ordered Si0.5Ge0.375Sn0.125 in Pmm2, neutral Si vacancy defect (Vac(Si)) (site 3 of 4), 32-atom cell, from the pure elements / PW91 (remark: doubtful) / defect formation energy 2.5 eV
ordered Si0.75Ge0.25O2 in Cmmm, neutral Si vacancy defect (Vac(Si)) (site 1 of 2), 24-atom cell / DFT (PBE) (remark: doubtful: the moment doesn't fit the electron count, so bands are partly filled on this k-mesh) / net spin moment of the cell 3.655 μB / largest spin moment on one atom 0.434 μB